At the binary-encounter-Bethe (BEB) theory on Hartree-Fock orbitals with an ωB97M-V threshold level, gaseous Co(CO)(NO)(SMe2) (name: carbonyl(dimethyl sulfide)(nitrosyl)cobalt) (remark: not checked against measurements; its ionization threshold is unsure; Hartree-Fock's electronic state may differ from DFT's; spin-contaminated) shows a maximum total electron-impact ionization cross section of 16.1 Å² and a position of the maximum in the electron ionisation cross-section of 90 eV.
At the binary-encounter-Bethe (BEB) theory on Hartree-Fock orbitals with an ωB97M-V threshold level, gaseous N2F4 (name: tetrafluorohydrazine) shows a maximum total electron-impact ionization cross section of 6.66 Å².
At the binary-encounter-Bethe (BEB) theory on Hartree-Fock orbitals with an ωB97M-V threshold level, gaseous HfEtCl2 (name: dichloro(ethyl)hafnium) (remark: not checked against measurements; Hartree-Fock's electronic state may differ from DFT's) shows a maximum total electron-impact ionization cross section of 16.0 Å² and a position of the maximum in the electron ionisation cross-section of 70 eV.
According to binary-encounter-Bethe (BEB) theory on Hartree-Fock orbitals with an ωB97M-V threshold, gaseous Ru(allyl)I(CO)3 (name: (allyl)tricarbonyliodoruthenium) (remark: not checked against measurements; Hartree-Fock's electronic state may differ from DFT's) has a maximum total electron-impact ionization cross section of 24.5 Å² and a position of the maximum in the electron ionisation cross-section of 76 eV.
At the binary-encounter-Bethe (BEB) theory on Hartree-Fock orbitals with an ωB97M-V threshold level, gaseous ZnFCl (name: chlorofluorozinc) (remark: not checked against measurements) shows a maximum total electron-impact ionization cross section of 6.55 Å² and a position of the maximum in the electron ionisation cross-section of 90 eV.
At the binary-encounter-Bethe (BEB) theory on Hartree-Fock orbitals with an ωB97M-V threshold level, gaseous CHBr2 (name: dibromomethyl radical) (remark: not checked against measurements) shows a maximum total electron-impact ionization cross section of 10.0 Å² and a position of the maximum in the electron ionisation cross-section of 65 eV.
According to binary-encounter-Bethe (BEB) theory on Hartree-Fock orbitals with an ωB97M-V threshold, gaseous i-Si4H10 (name: isotetrasilane) (remark: not checked against measurements) has a maximum total electron-impact ionization cross section of 17.1 Å² and a position of the maximum in the electron ionisation cross-section of 58 eV.
According to binary-encounter-Bethe (BEB) theory on Hartree-Fock orbitals with an ωB97M-V threshold, gaseous CuCl(CO) (name: carbonylchlorocopper) (remark: not checked against measurements; Hartree-Fock's electronic state may differ from DFT's) has a maximum total electron-impact ionization cross section of 8.62 Å² and a position of the maximum in the electron ionisation cross-section of 89 eV.
At the binary-encounter-Bethe (BEB) theory on Hartree-Fock orbitals with an ωB97M-V threshold level, gaseous SnHI3 (name: hydridotriiodotin) (remark: not checked against measurements) shows a maximum total electron-impact ionization cross section of 19.3 Å² and a position of the maximum in the electron ionisation cross-section of 54 eV.
According to binary-encounter-Bethe (BEB) theory on Hartree-Fock orbitals with an ωB97M-V threshold, gaseous phenol has a maximum total electron-impact ionization cross section of 13.9 Å².
According to binary-encounter-Bethe (BEB) theory on Hartree-Fock orbitals with an ωB97M-V threshold, gaseous GaMe(OiPr) (name: isopropoxo(methyl)gallium) (remark: not checked against measurements) has a maximum total electron-impact ionization cross section of 15.4 Å² and a position of the maximum in the electron ionisation cross-section of 78 eV.
According to binary-encounter-Bethe (BEB) theory on Hartree-Fock orbitals with an ωB97M-V threshold, gaseous Ru(allyl)2(CO)2 (name: bis(allyl)dicarbonylruthenium) (remark: not checked against measurements; Hartree-Fock's electronic state may differ from DFT's) has a maximum total electron-impact ionization cross section of 24.4 Å² and a position of the maximum in the electron ionisation cross-section of 80 eV.
According to binary-encounter-Bethe (BEB) theory on Hartree-Fock orbitals with an ωB97M-V threshold, gaseous InMe2(dmae) (name: (2-dimethylaminoethoxo)dimethylindium) (remark: not checked against measurements) has a maximum total electron-impact ionization cross section of 23.5 Å² and a position of the maximum in the electron ionisation cross-section of 80 eV.
According to binary-encounter-Bethe (BEB) theory on Hartree-Fock orbitals with an ωB97M-V threshold, gaseous SiMe3(NH2) (name: aminotrimethylsilane) (remark: not checked against measurements) has a maximum total electron-impact ionization cross section of 14.5 Å² and a position of the maximum in the electron ionisation cross-section of 72 eV.
According to binary-encounter-Bethe (BEB) theory on Hartree-Fock orbitals with an ωB97M-V threshold, gaseous VO(NH2)2 (name: diamidooxovanadium) (remark: not checked against measurements; its ionization threshold is unsure; Hartree-Fock's electronic state may differ from DFT's) has a maximum total electron-impact ionization cross section of 9.61 Å² and a position of the maximum in the electron ionisation cross-section of 86 eV.
At the binary-encounter-Bethe (BEB) theory on Hartree-Fock orbitals with an ωB97M-V threshold level, gaseous GaH2(NEtMe) (name: (ethylmethylamido)dihydridogallium) (remark: not checked against measurements) shows a maximum total electron-impact ionization cross section of 14.1 Å² and a position of the maximum in the electron ionisation cross-section of 75 eV.